First-principles data

compound, system, theory, average in-plane Young's modulus of the sheet [N/m]
Sn2GeSe6, sheet, LDA, 71.65
germanium diselenide (GeSe2), sheet, PBEsol, 51.08
aluminum nitride (AlN), sheet, PBEsol, 112.0
platinum diselenide (PtSe2), sheet, RPBE, 61.52